First-principles data

crystal; system; method; remark; core-level C 1s binding energy (from the vacuum level of the adsorbate-free surface, calibrated to one measured line) [eV]
low-cristobalite SiO2 (101) facet terminated by single silanols at 4.9/nm²; "C atom (in CH3Cl3Mo; bonded to 3 H and Mo) of the adsorbed product of the step O-MoCl4* + AlMe3 → O-MoMeCl3* + AlMe2Cl (earlier: MoCl5 binds at O-H and loses Cl as HCl), at a coverage of 0.61/nm²"; r²SCAN ΔSCF on r²SCAN+rVV10 geometries; "its lab check passed, but had no case like this; the product may have lower forms"; 290.07